According to harmonic transition-state theory on r2SCAN+rVV10//rev-vdW-DF2, the reaction MoO(acac)2(OH)* → MoO2(acac)2* + H* on Mo(321) (acac: acetylacetonate) (remark: the same calculation in rev-vdW-DF2 missed its lab check on barriers; a lower minimum than the products' lies just after the saddle) has a log10(k_rev/s⁻¹) at 300 °C, per site at unit coverages of 5.8.

According to harmonic transition-state theory on rev-vdW-DF2, adsorbed MoO2Br2 + adsorbed Si → adsorbed MoO2Br + adsorbed SiBr on Si-terminated tetragonal MoSi2(112) (remark: this method missed its lab check on barriers; the surface itself rearranges) has a log10(k_rev/s⁻¹) at 300 °C, per site at unit coverages of -1.0.